First-principles data

Calculations on a tantalum dopant on a hafnium site (Ta_{Hf}) in monoclinic Ag2 Cs1 Hf1 Rb1 Se4 (P2, No. 3) (1 of 4 replaced) with GGA-PBEsol (remark: doubtful) yield a total spin magnetic moment of the cell of 0.500 Bohr magnetons and a maximum atom-resolved spin moment of 0.213 Bohr magnetons.
With r²SCAN+D3(BJ)-ATM, we obtain for a hafnium dopant on a scandium site (Hf_{Sc}) in tetragonal O8 Sc1 Si2 Ta1 (I-4, No. 82) (1 of 4 replaced) a total spin magnetic moment of the cell of 1 Bohr magnetons and a maximum atom-resolved spin moment of 0.139 Bohr magnetons.